Calculations on KCuH2 [I-42d] with PBEsol yield a mean high-frequency relative permittivity of 5.450, a long-wavelength refractive index n_∞ averaged over polarisation directions of 2.334 and a n_e − n_o of 0.013.
With r2SCAN, we obtain for Cu2Ti3CrS8 [R-3m] (remark: not the ground state) an a-axis lattice constant of 7.006 angstrom and a c-axis length of 17.42 angstrom.
Calculations on C substituting for N (site 1 of 3) in Al5BN3As3 [P3m1] (1 in 12) with r2SCAN yield an a-axis lattice constant of 3.403 angstrom, a c-axis length of 17.47 angstrom, a mean dopant-site bond length (CN = 4) of 1.984 angstrom and a relative change in mean atomic volume of -0.287 %.
Calculations on Ir substituting for Mo in Mo2Ga2C [P63/mmc] (1 in 16) with HSE06 yield a DOS near E_F (about ±0.4 eV) of 0.305 states/eV per atom.
With vdW-DF3-opt2, we obtain for HfPd4Au4 [I4/mmm] (remark: doubtful: it includes the strain energy of another functional's geometry) a heat of formation of -0.45 eV atom⁻¹.
Calculations on tellurium-site silicon in stannite-type Cu2ZnGeTe4 (1 of 16 replaced) with HSE06 (remark: doubtful: it includes the strain energy of another functional's geometry) yield a substitutional energy of 2.54 eV.
With r2SCAN, we obtain for BaAgI3 [C2/m] a heat of formation of -1.49 eV atom⁻¹.
With HSE06, we obtain for tantalum-site scandium (site 1 of 4) in Ta5Nb2MoC8 [C2/m] (1 of 10 replaced) (remark: doubtful: it includes the strain energy of another functional's geometry) a substitutional energy of -0.85 eV.
Calculations on a neutral Cu-on-Ga antisite (site 3 of 3) in ZrCu6Ga6 [C2/m] (26-atom cell, from the pure elements) with r²SCAN+SOC (remark: doubtful: it includes the strain energy of another functional's geometry) yield a ΔE_f of 0.44 eV.
With r2SCAN, we obtain for neutral nickel on the rhodium site (site 3 of 3) in Rh5Ni2 [I4/mmm] (calculated in a cell of 35 atoms) a mean radial shift ⟨Δr⟩ of the defect's first neighbours (negative if inward) of -0.018 angstrom and a maximum host-atom displacement Δr_max of 0.021 angstrom.
Calculations on BeZn2CdSeTe3 [Cm] with HISS yield a CBM effective mass of 0.20 m₀.
Calculations on a V2Rh3(001) slab [Immm] (13.7-Å-thick slab) with PBEsol yield a theoretical VBM–CBM gap of 0.00 eV.
Calculations on Cu2C3S3 [P-1] with AM05 yield a DOS near E_F (about ±0.4 eV) of 0.225 states/eV per atom.
Calculations on the (11-20) surface of V2CS [R-3m] (9.1 Å film) with PBEsol yield a WF of 4.32 eV.
Calculations on neutral titanium on the aluminum site in Ti2FePt2CuAl2 [P-4m2] (32-atom cell, chemical potentials of the pure elements) with PET-OMat-S (machine-learned potential) yield a ΔE_f of 0.79 eV.
Calculations on a neutral Pt vacancy (site 1 of 4) in ScFe2Pt9 [P4/mmm] (24-atom cell, from the pure elements) with PBEsol (remark: not the ground state) yield a ΔE_f of 2.03 eV.
Calculations on CaPt3P [C2/m] with r²SCAN+SOC yield a DOS near E_F (about ±0.4 eV) of 0.399 states/eV per atom.
Calculations on a neutral indium vacancy (site 2 of 2) in In2GaN3 [P31m] (calculated in a cell of 36 atoms) with TASK yield a total spin magnetic moment of the cell of 3 μ_B and a max. atomic spin moment m_s of 0.612 μ_B.
With rev-vdW-DF2, we obtain for K3Ag3As2 [R-3m] (remark: doubtful: it includes the strain energy of another functional's geometry) a heat of formation of -0.35 eV atom⁻¹.
With HSE06, we obtain for neutral molybdenum on the iridium site in Mo6IrCu [Pm-3] (32-atom cell, chemical potentials of the pure elements) (remark: doubtful: it includes the strain energy of another functional's geometry) a ΔE_f of 0.79 eV.
With r²SCAN50, we obtain for a neutral niobium vacancy in ScSi2NbO8 [I-4] (calculated in a cell of 48 atoms) a theoretical highest occupied to lowest unoccupied eigenvalue gap of 0.000 eV, a total spin magnetic moment of the cell of 5 μ_B and a max. atomic spin moment m_s of 0.874 μ_B.
With r2SCAN, we obtain for Ba2CaO3 [Immm] a V/N of 18.7 Å³ per atom.
With BEEF-vdW, we obtain for Mg3CdPdPtCu6 [R3m] a DOS near E_F (about ±0.4 eV) of 0.313 states/eV per atom.
With r²SCAN+SOC, we obtain for a RhPtPd4(001) slab [C2/m] (8.4-Å-thick slab) a DOS near E_F (about ±0.2 eV) of 1.996 states/eV per atom.